rev-vdW-DF2 gives an ordered monolayer of the carboxylic acid C12H24O3 (R-COOH → RCOO* + ½ H2, R = 11-hydroxyundecyl) on clean nickel (111) surface (3.85 molecules/nm², 1 per cell) a number of gauche bonds in the tails of 0 per cell, a mean number of bonds to the surface of 2 per molecule and a mean bond length from the molecule's O to the surface's Ni of 1.94 Å. r²SCAN gives a single interstitial Pd atom in a-Ni50Ta50 (relaxed from the largest voids, site-averaged) (remark: a learned potential made the glass) a Bader charge of Pd (at the easiest hop's saddle) of -1.03 e, a Bader volume of Pd (at the easiest hop's saddle) of 17.3 Å³, a magnetic moment of Pd (at the easiest hop's saddle) of 0 μB and a distance from Pd to its nearest atom (at the easiest hop's saddle) of 2.41 Å. ωB97M-V//ωB97X-D3(BJ) predicts that the homogeneous gas reaction ZrF4 + GeH3 → ZrF3 + GeH3F (abstraction route) has a Eckart tunneling factor at the highest transition state (100 °C) of 1, a Eckart tunneling factor at the highest transition state (200 °C) of 1, a Eckart tunneling factor at the highest transition state (300 °C) of 1 and a Eckart tunneling factor at the highest transition state (400 °C) of 1. r2SCAN + T-matrix predicts that an As dopant on an O site in beta-gallia (threefold-coordinated O site (two tetrahedral Ga neighbors), +1 charge state) (remark: not checked against measurements; the defect's scattering is probably a little low; a charged defect's resonance can depend on the cell's size) has a lowest resonant phonon-scattering frequency (sharp or broad, from the scattering phase shifts) of 2.0 THz. binary-encounter-Bethe (BEB) theory on G0W0 levels//ωB97X-D3(BJ) gives gaseous BH2Et (name: ethylborane) (remark: not checked against measurements) a total electron-impact ionization cross section at 100 eV of 8.48 Å², a total electron-impact ionization cross section at 200 eV of 6.59 Å², a total electron-impact ionization cross section at 500 eV of 3.80 Å² and a total electron-impact ionization cross section at 1000 eV of 2.29 Å². r2SCAN+rVV10 gives the band of the bend of OH bonded to Si (mixed with the motion of the slab's own bonds; the lower in wavenumber of 2 such; one mode per cell) at the reacting site after the step O-HfCl3* + N2H4 → O-HfCl2(NHNH2)* + HCl (earlier: HfCl4 binds at O-H and loses Cl as HCl) on α-cristobalite SiO2(101) with 4.9 single silanols per nm² (1.6 nm² cell) (remark: the product may have lower forms; less sure, as it couples to atoms that were held) a share of the named motion in the band of 70 %. LAK + Landauer transport predicts that Ti at the Σ9 (114)[1-10] symmetric tilt grain boundary in bcc W (substitutional at W site, 4.69 solute atoms/nm²) (remark: the same calculation in r2SCAN missed its lab check on pure metals' clean boundaries; may not be converged) has a specific resistance added to the clean boundary's of -0.030 fΩ m², a specific resistance of 1.51 fΩ m², a mean electron reflection probability of 53.6 % and a Landauer conductance per area of 0.3549 ×10¹⁵ S/m². LDA predicts that wurtzite ZnO with indium substituted on 8.33% of cation sites and a compensating cation-vacancy concentration of 4.17% of cation sites (zero pressure, one Zn42In4O48 SQS) (remark: the same calculation in r2SCAN+rVV10 missed its lab check) has an optical permittivity perpendicular to c of 5.22 and an optical permittivity along c of 5.20. ωB97M-V/SMD//B3LYP-D4 with no outer waters gives the aqueous conversion of [Au(SO4)2(H2O)2]⁻ (square planar, singlet, ligand bound by 2 sulfuryl O) to [Au(HSO4)(SO4)(OH)]⁻ (square planar, singlet, ligand bound by 3 sulfuryl O, protonated at sulfuryl O) (balanced by liquid water; ligand, in any protonation state: sulfate) (remark: not checked against measurements) a standard Gibbs energy change at 25 °C of 1.4 kJ/mol. PBEsol predicts that the band of the N-H stretch of hydrogen-bonded NH bonded to two Si (one mode per cell) at the reacting site after the step Ru(dmbd)(CO)3 → Ru(dmbd)(CO)2* + CO (dmbd = 2,3-dimethylbutadiene) on β-Si3N4(0001) with 6.0 NH2 and 6.0 NH per nm² (1.5 nm² cell) (remark: not checked against measurements; the product may have lower forms) has an infrared intensity (per cell, field normal to the surface) of 8.6 km/mol. r²SCAN predicts that a Si interstitial in MgZn7Se8 (F-43m, cubic) (atomically ordered alloy) has a Bader charge of the Si atom (defect charge +2) of 0.69 e, a Bader charge of the Si atom (defect charge 0) of 0.66 e and a Bader charge of the Si atom (defect charge -1) of 0.25 e. r²SCAN gives V_O–2F complex near the interface of a-HfO2 on a-SiO2 (2.0 Å into the a-HfO2 from interface 1) (remark: one site in one model; the glass itself may hold the carrier; involves a charge at which the stack's own anions bond to each other; the same calculation in HSE06 missed its lab check) a transition level above valence band of amorphous HfO2 (+2/0) of 0.28 eV. HSE06+D3(BJ) gives the W_Hf substitutional defect near the interface of amorphous HfO2 on 1L WSe2 (7-coordinated site (all O) in amorphous HfO2, 5.9 Å away from interface 1) (remark: one site in one model; one charge is only metastable; the glass itself may hold the carrier; not converged with the cell's size; this method missed its lab check; includes rebonding) a vertical level above valence band of monolayer WSe2 (charge -1 to 0) of 1.10 eV, a relaxation energy after the vertical transition (charge -1 to 0) of 0.99 eV and a mass-weighted displacement ΔQ between the charge states (0/-1) of 10.5 amu^½ Å. r2SCAN molecular dynamics predicts that a primary N recoil in disilicon dinitride oxide (sinoite, lattice axes ordered c < b < a, site with 3 bonds to Si, 200-atom cell, 0 K, primary knock-on directed roughly 3° off one of its bonds, towards the atom at its other end, 3° from the nearest bond direction, 167° from the c axis, line passing 0.1 Å from the Si atom 1.7 Å ahead, single MD trajectory, recoil energy 74 eV) has a kinetic energy of the struck atom (at 291.66 fs) of 0.07 eV and a kinetic energy of the struck atom (at 437.78 fs) of 0.08 eV. HSE06 on r2SCAN geometries gives a Zn atom (with a share of the trapped electrons; neighbours O at 1.99, 2.01 and 2.11 Å; nearest metal Zn at 2.53 Å; 1.3 Å from the defect) at an O vacancy (charge 0; the missing O was bonded to 1 Ga and 2 Zn; nearest metals Zn at 1.3 Å, Ga at 1.6 Å, Zn at 1.7 Å, Zn at 3.4 Å and Ga at 3.5 Å) in amorphous GaZnO_x (Ga/Zn = 1/2) (remark: such values missed their lab check; a learned potential made the glass) a quadrupole coupling C_Q of ⁶⁷Zn of -18.2 MHz and a field-gradient asymmetry η of 0.41. HSE06 ΔSCF on r2SCAN+rVV10 geometries gives a surface Ga atom (bonded to 4 O, and to N of the adsorbate; 0.8 Å below the adsorbate-free surface's top heavy atom) beside intact adsorbed Hf(NEtMe)4 on amorphous InGaZnO4 with 6.9 OH groups/nm² (θ = 0.43 nm⁻²) (remark: its lab check passed, but had no case like this; one small patch, and a learned potential made the glass; the surface is metastable, as it has a lower form; its calibration, in a metal, may not carry over; at best metastable, as a reacted form is lower) a core-level Ga 2p3/2 binding energy (from the vacuum level of the adsorbate-free surface, calibrated to one measured line) of 1121.91 eV. r²SCAN predicts that a Zn atom (bonded to 5 O; 3.22 Å from the defect) at interstitial H (charge +1; as a hydroxyl; nearest metals In at 2.5 Å, Zn at 2.5 Å, Zn at 2.6 Å, Zn at 2.8 Å and Zn at 2.8 Å) in amorphous In-Zn oxide (In:Zn = 1:5) (remark: such values missed their lab check; a learned potential made the glass; includes a lasting rearrangement of the glass; the sign means little, as η is near 1) has a quadrupole coupling C_Q of ⁶⁷Zn of 6.8 MHz and a field-gradient asymmetry η of 1. HSE06 gives N on O's site next to Ti on Mg's site in MgO (Fm-3m) (in its lowest form at each charge) (remark: not checked against measurements) a relaxation volume (charge +1, Fermi level at the valence band top) of 2.6 Å³, a relaxation volume (charge +1, Fermi level at the conduction band bottom) of 12.9 Å³, a slope of the formation energy with tensile biaxial strain in the (001) plane (charge +1, Fermi level at the valence band top) of -36 meV/% and a slope of the formation energy with tensile strain under uniaxial stress along [110] (charge +1, Fermi level at the valence band top) of -17 meV/%. r²SCAN predicts that an O atom (bonded to 1 In and 2 Ga at 1.81 to 2.22 Å) in amorphous InGaO_x (In/Ga = 1/5) (defect-free, melt-quenched sample 3) (remark: such values missed their lab check; a learned potential made the glass) has a quadrupole coupling C_Q of ¹⁷O of -1.61 MHz and a field-gradient asymmetry η of 0.58. ωB97X-D3(BJ) predicts that gaseous PH2(hmds)⁻ (doublet, in loosely held pieces, anion of: (bis(trimethylsilyl)amino)phosphine) (remark: the ion is at best metastable) has a shortest P-H distance of 1.420 Å and a P-N distance of 2.601 Å. rev-vdW-DF2 gives the reaction SiH2I2* → SiH2I* + I* on Si-terminated IrSi(011) (axes b < a < c) precovered with 19.1 Ir per nm² (1.57 nm² cell) (remark: this method missed its lab check on clean surfaces' barriers; it may split as it lands; the surface itself rearranges; the saddle is mainly another motion than the bond's breaking) an activation barrier from the adsorbed reactant of 0.30 eV. HSE06 gives Si on As's site next to interstitial Li in zinc-blende GaAs (F-43m) (in its lowest form at each charge) a relaxation volume (charge 0) of 6.2 Å³, a slope of the formation energy with tensile biaxial strain in the (001) plane (charge 0) of -32 meV/%, a slope of the formation energy with tensile strain under uniaxial stress along [110] (charge 0, minimum over orientations) of -18 meV/% and a slope of the formation energy with tensile strain under uniaxial stress along [110] (charge 0, maximum over orientations) of -14 meV/%. HSE06 ΔSCF on r2SCAN+rVV10 geometries gives a Br atom (bonded to Si) of intact adsorbed SiBr4 on hydroxylated m-HfO2(-111) with terminal and bridging OH coverages of 2.3 and 2.3 nm⁻² (θ = 0.76 nm⁻²) (remark: its lab check passed, but had no case like this; partly dissociated, with a bond stretched by over 18%; at best metastable, as a reacted form is lower) a core-level Br 3d5/2 binding energy (from the vacuum level of the adsorbate-free surface, calibrated to one measured line) of 73.86 eV. r2SCAN+rVV10 on rescaled r2SCAN geometries gives He bound to the Al vacancy in rhodium aluminide (Pm-3m, cubic) (He coordinated by 8 Rh and 6 Al, vacancy formation energy included, He referenced to He gas and removed Al to elemental Al) (remark: not checked against measurements) a solution energy (without zero-point energy) of 3.80 eV and a solution energy (with zero-point energy from r2SCAN) of 3.89 eV.